DFT results

| crystal | symmetry | system | observed | functional | remark | result |
|---|---|---|---|---|---|---|
| Pt2Pd2GeSi3 | Pm | at 10 GPa | - | SCAN | - | DOS within ~0.2 eV of E_F 0.227 states/eV per atom |
| B2 RhAl | Pm-3m | - | - | r²SCAN | - | DOS within ~0.2 eV of E_F 0.242 states/eV per atom; average Fermi velocity 6.124 10⁵ m/s; polycrystalline shear modulus in the Voigt-Reuss-Hill approximation 106.2 GPa; modulus of elasticity (Hill average) 273.7 GPa; C11 331.2 GPa; C12 159.1 GPa |
| Au₄Ag | C2/m, No. 12 | +1.5% uniaxial strain along [010], other dimensions held | - | GGA-PBEsol | - | DOS within ~0.2 eV of E_F 0.273 states/eV per atom; strain energy 2.215 meV per atom; uniaxial stress (tension positive) 2.753 GPa |
| HfNbSi₂ | Pmmm, No. 47 | - | - | GGA-PBE | - | DOS within ~0.2 eV of E_F 0.536 states/eV per atom; average Fermi velocity 5.369 10⁵ m/s |
| CoNiSi | F4̄3m, No. 216 | on the lattice of PtNiSi | - | GGA-PBE | - | DOS within ~0.2 eV of E_F 1.684 states/eV per atom; average Fermi velocity 1.830 10⁵ m/s; DOS spin polarization near E_F -69.99 %; maximum atom-resolved spin moment 1.702 Bohr magnetons |
| WTaS₃Se | - | sheet | - | GGA-PBE | - | DOS within ~0.2 eV of E_F 0.480 states/eV per atom; average two-dimensional elastic modulus E_2D 113.9 N/m |
| Cs₄Sb₃Br₃ | Cm, No. 8 | - | - | GGA-PBEsol | - | DOS within ~0.2 eV of E_F 0.556 states/eV per atom |
| α-Al | - | - | shear modulus = 26.5 GPa (isotropic-solid value), Young's modulus = 69 GPa (293 K), C11 = 108.2 GPa (fcc, single crystal, 298 K), C12 = 62 GPa (fcc) | revPBE | - | DOS within ~0.2 eV of E_F 0.392 states/eV per atom; average Fermi velocity 14.93 10⁵ m/s; polycrystalline shear modulus in the Voigt-Reuss-Hill approximation 31.49 GPa; modulus of elasticity (Hill average) 83.10 GPa; C11 112.4 GPa; C12 58.77 GPa |
| ScVC₂ | R3̄m, No. 166 | -2.4% biaxial strain in the (10-10) plane | - | GGA-PBE | - | DOS within ~0.2 eV of E_F 0.212 states/eV per atom; average Fermi velocity 4.232 10⁵ m/s; strain energy 19.30 meV per atom; average in-plane stress (tensile positive) -12.48 GPa |
| HfVCSi | R3m | - | - | GGA-PBEsol | - | DOS within ~0.2 eV of E_F 0.705 states/eV per atom; average Fermi velocity 2.822 10⁵ m/s; DOS spin polarization near E_F -0.71 %; maximum atom-resolved spin moment 0.259 Bohr magnetons |
| NaYBi | I4/mmm | - | - | rSCAN | - | DOS within ~0.2 eV of E_F 0.423 states/eV per atom |
| rock-salt ZrN | Fm-3m | - | - | optB88-vdW | - | DOS within ~0.2 eV of E_F 0.344 states/eV per atom; average Fermi velocity 9.933 10⁵ m/s |
| B2 CoAl | - | -0.5% biaxial strain in the (110) plane | - | GGA-PBEsol | - | DOS within ~0.2 eV of E_F 0.443 states/eV per atom; average Fermi velocity 3.111 10⁵ m/s |
| Cu₅Co₃ | P6̄m2, No. 187 | at 8 GPa | - | GGA-PBE | - | DOS within ~0.2 eV of E_F 1.126 states/eV per atom; DOS spin polarization near E_F -72.91 %; maximum atom-resolved spin moment 1.598 Bohr magnetons |
| HfAl | P6̄m2, No. 187 | - | - | GGA-PBEsol | - | DOS within ~0.2 eV of E_F 1.054 states/eV per atom; average Fermi velocity 3.752 10⁵ m/s |
| In | I4/mmm | at 1 GPa | - | r²SCAN | - | DOS within ~0.2 eV of E_F 0.414 states/eV per atom; average Fermi velocity 15.95 10⁵ m/s |
| AuAgIn₃ | C2, No. 5 | - | - | GGA-PBE | doubtful | DOS within ~0.2 eV of E_F 0.387 states/eV per atom |
| Ir₃Te₅Se | Cm, No. 8 | +0.8% biaxial strain in the (010) plane | - | LAK | - | DOS within ~0.2 eV of E_F 0.189 states/eV per atom; strain energy 1.654 meV per atom; average in-plane stress (tensile positive) 1.367 GPa |
| TaWCO | P3m1 | - | - | r²SCAN | - | DOS within ~0.2 eV of E_F 0.768 states/eV per atom; average Fermi velocity 2.047 10⁵ m/s |
| ordered MoS₀.₂₅Te₁.₇₅ | - | sheet | - | GGA-PBEsol | - | DOS within ~0.2 eV of E_F 0.311 states/eV per atom |
| CoAg₂Cu₅ | P3m1, No. 156 | -0.75% uniaxial strain along [1-100] | - | GGA-PBE | - | DOS within ~0.2 eV of E_F 0.490 states/eV per atom; DOS spin polarization near E_F -36.75 %; maximum atom-resolved spin moment 1.729 Bohr magnetons; strain energy 0.334 meV per atom; uniaxial stress (tension positive) -0.995 GPa |
| TaPbS2 | P63/mmc | -2.4% biaxial strain in the (0001) plane, other dimensions held | - | SCAN | doubtful | DOS within ~0.2 eV of E_F 0.341 states/eV per atom |
| Nb₃Au | Pm3̄n, No. 223 | - | - | DFT-LDA | - | DOS within ~0.2 eV of E_F 1.488 states/eV per atom |
| Ni6Ag2BiSb | Pmm2 | - | - | GGA-PBEsol | - | DOS within ~0.2 eV of E_F 0.745 states/eV per atom |